gas-phase dissociative electron attachment e⁻ + AuMe(PF3) → Au(PF3) + CH3⁻ / B2GP-PLYP-D3(BJ)//ωB97X-D3(BJ) (remark: not checked against measurements) / thermochemical threshold energy at 0 K 3.39 eV
e + TeH(SH) → SH + TeH+ + 2e (dissociative ionization, gas phase) / B2GP-PLYP-D3(BJ)//ωB97X-D3(BJ) (remark: not checked against measurements) / thermochemical threshold energy at 0 K 11.04 eV
gas-phase ion-pair production with cation rearrangement (e⁻ + Si2HCl5 → SiCl3SiHCl⁺ + Cl⁻ + e⁻), parent molecule: pentachlorodisilane / CCSD(T)//ωB97X-D3(BJ) (remark: not checked against measurements) / thermochemical threshold energy at 0 K 8.61 eV
MoClBr2⁻ + Cl dissociation channel of electron attachment to an isolated MoCl2Br2 molecule / ωB97M-V//ωB97X-D3(BJ) (remark: not checked against measurements) / thermochemical threshold energy at 0 K 0.63 eV
O⁻ production by DEA to gas-phase WO2S with WOS as the neutral fragment / PBE0-D3(BJ)//ωB97X-D3(BJ) (remark: not checked against measurements; a ground state's spin is unsure) / thermochemical threshold energy at 0 K 4.93 eV
gas-phase dissociative ionization e⁻ + Mo(CO)3(PMe3) → Mo(CO)2(PMe3)⁺ + CO + 2 e⁻ / ωB97M-V//ωB97X-D3(BJ) (remark: not checked against measurements; far from the other functionals) / thermochemical threshold energy at 0 K 8.13 eV
gas-phase dissociative ionization e⁻ + CMe4 → tBu⁺ + CH3 + 2 e⁻, parent molecule: neopentane / CCSD(T)//ωB97X-D3(BJ) / thermochemical threshold energy at 0 K 10.51 eV
Ir(CO)⁻ + Cl dissociation channel of electron attachment to an isolated IrCl(CO) molecule / r2SCAN-D4//ωB97X-D3(BJ) (remark: not checked against measurements; includes a large, rough spin-orbit shift) / thermochemical threshold energy at 0 K 2.25 eV
gas-phase ion-pair formation e⁻ + SnMe2Et → SnMeEt⁺ + CH3⁻ + e⁻ / B2GP-PLYP-D3(BJ)//ωB97X-D3(BJ) (remark: not checked against measurements) / thermochemical threshold energy at 0 K 9.13 eV
gas-phase dissociative ionization e⁻ + MoCp2(NH2)2 → MoCp(NH2)2 + Cp⁺ + 2 e⁻ / B2GP-PLYP-D3(BJ)//ωB97X-D3(BJ) (remark: not checked against measurements; a ground state's spin is unsure) / thermochemical threshold energy at 0 K 10.98 eV
the gas-phase dissociative ionization e⁻ + CoOCl → CoCl + O⁺ + 2 e⁻ / B2GP-PLYP-D3(BJ)//ωB97X-D3(BJ) (remark: not checked against measurements; spin-contaminated; an electronic state is unsure) / thermochemical threshold energy at 0 K 18.48 eV
gas-phase dissociative electron attachment e⁻ + SnH2Et → SnH2 + C2H5⁻ / PBE0-D3(BJ)//ωB97X-D3(BJ) (remark: not checked against measurements) / thermochemical threshold energy at 0 K 1.95 eV
MnO⁻ + Cl dissociation channel of electron attachment to an isolated MnOCl molecule / CCSD(T)//ωB97X-D3(BJ) (remark: not checked against measurements; spin-contaminated) / thermochemical threshold energy at 0 K 2.35 eV
the gas-phase dissociative electron attachment e⁻ + Sn(NEtMe) → Sn⁻ + NEtMe / B2GP-PLYP-D3(BJ)//ωB97X-D3(BJ) (remark: not checked against measurements) / thermochemical threshold energy at 0 K 1.46 eV
gas-phase ion-pair formation e⁻ + Mg(SMe)2 → Mg(SMe)⁺ + SMe⁻ + e⁻ / CCSD(T)//ωB97X-D3(BJ) (remark: not checked against measurements) / thermochemical threshold energy at 0 K 8.47 eV
gas-phase dissociative electron attachment e⁻ + RuMeF → RuMe + F⁻ / r2SCAN-D4//ωB97X-D3(BJ) (remark: not checked against measurements) / thermochemical threshold energy at 0 K 1.42 eV
the gas-phase dissociative electron attachment e⁻ + GeCl2(NCMe) → GeCl(NCMe)⁻ (as loosely held pieces) + Cl, NCMe: acetonitrile / r2SCAN-D4//ωB97X-D3(BJ) (remark: not checked against measurements) / thermochemical threshold energy at 0 K 2.68 eV
formation of the RhF⁺/NH2⁻ ion pair in electron collisions with free RhF(NH2) molecules / B2GP-PLYP-D3(BJ)//ωB97X-D3(BJ) (remark: not checked against measurements; a ground state's spin is unsure) / thermochemical threshold energy at 0 K 11.29 eV
the gas-phase ion-pair formation e⁻ + S2F10 → SF5⁺ + SF5⁻ + e⁻, parent molecule: disulfur decafluoride / ωB97M-V//ωB97X-D3(BJ) (remark: not checked against measurements) / thermochemical threshold energy at 0 K 7.12 eV
gas-phase dissociative ionization e⁻ + AlMe2(PH3) → AlMe2 + PH3⁺ + 2 e⁻ / r2SCAN-D4//ωB97X-D3(BJ) (remark: not checked against measurements) / thermochemical threshold energy at 0 K 10.19 eV
gas-phase ion-pair formation e⁻ + Mg(thd) → Mg⁺ + thd⁻ + e⁻, thd: 2,2,6,6-tetramethyl-3,5-heptanedionato / r2SCAN-D4//ωB97X-D3(BJ) (remark: not checked against measurements) / thermochemical threshold energy at 0 K 8.21 eV
the gas-phase ion-pair formation e⁻ + ZrCl3 → ZrCl2⁺ + Cl⁻ + e⁻ / ωB97M-V//ωB97X-D3(BJ) (remark: not checked against measurements) / thermochemical threshold energy at 0 K 8.89 eV
gas-phase dissociative electron attachment e⁻ + ZnEt(OiPr) → ZnEt + OiPr⁻ / B2GP-PLYP-D3(BJ)//ωB97X-D3(BJ) (remark: not checked against measurements) / thermochemical threshold energy at 0 K 2.03 eV
gas-phase dissociative electron attachment e⁻ + InMe(OEt) → InMe⁻ + OEt / B2GP-PLYP-D3(BJ)//ωB97X-D3(BJ) (remark: not checked against measurements; a structure keeps a stray imaginary mode) / thermochemical threshold energy at 0 K 1.73 eV